Simulation summary

| Crystal | Symmetry | Case | Functional | Remark | Result |
|---|---|---|---|---|---|
| monoclinic Mo3Ag | No. 10 | - | DFT-LDA | - | shortest bond length from Mo to its first coordination sphere 2.509 Å; longest Mo–X distance (X = first-shell neighbor) 3.159 Å |
| CuAu-ordered GaAlAs2 | P-4m2 | -1.5% biaxial strain in the (001) plane | DFT (PBE) | - | hole effective mass mh* harmonically averaged over directions 0.142 m₀; ΔE vs. the undeformed cell 3.749 meV atom⁻¹; mean in-plane normal stress in the tension-positive convention -1.689 GPa |
| trigonal NbCrMo | No. 156 | - | MACE-MPA-0 (machine-learned potential) | - | bulk elastic modulus 243 GPa |
| trigonal vanadium disulfide | No. 164 | - | rev-vdW-DF2 | - | mean density of states in a window of roughly ±0.2 eV centred on EF 0.689 states/eV per atom; mean Fermi speed 3.389 10⁵ m/s |
| tetragonal ordered PbHf0.5Ti0.5O3 | No. 107 | - | DFT (PBE) | doubtful: it includes the strain energy of another functional's geometry | E_form -2.36 eV atom⁻¹ |
| orthorhombic ordered Sn0.5Si0.5O2 | No. 65 | (010) plane strained biaxially by +2.4% | rigid-ion Morse (force field) | - | ΔE vs. the undeformed cell 23.45 meV atom⁻¹; mean in-plane normal stress in the tension-positive convention 14.74 GPa |
| monoclinic ordered K0.5Na0.5MnF3 | No. 11 | - | PBE+U | - | maximum spin magnetic moment on a single atom 4.660 μ_B |
| triclinic ordered BaHf0.75Zr0.25S3 | No. 2 | - | HSE06@PBE | - | theoretical smallest direct gap 2.156 eV |
| Ac2ZnGe | Fm-3m | - | DFT-LDA | without LO-TO splitting | top zone-centre optical mode 127 1/cm |
| ordered Sn0.75Ge0.25S0.25Se1.75 | - | 2D sheet, ε_biax = -1% in plane | SCAN | doubtful | IP 6.06 eV |
| rhombohedral Y3AlO6 | No. 146 | uniaxially strained by -1.2% along [11-20] | DFT (PBEsol) | - | electron effective mass m* 0.54 m₀ |
| orthorhombic ordered Si0.5Ge0.5O2 | No. 65 | - | HSE06@PBE | - | theoretical energy gap 4.63 eV |